According to optB88-vdW//rev-vdW-DF2, cyclo[C(CC)CCHCHCHCH]_ad + O_ad → cyclo[C(CC)CCCHCHCH]_ad + OH_ad on the (10-15) surface of Ru (remark: not checked against measurements) has a reaction energy for separately adsorbed reactants and products of 0.45 eV.
According to r²SCAN+rVV10//rev-vdW-DF2, the reaction MoO(OH)Cl2* → MoOCl2* + OH* on Mo(110) (remark: this method puts whole depositions too far uphill) has a reaction energy for separately adsorbed reactants and products of -0.21 eV.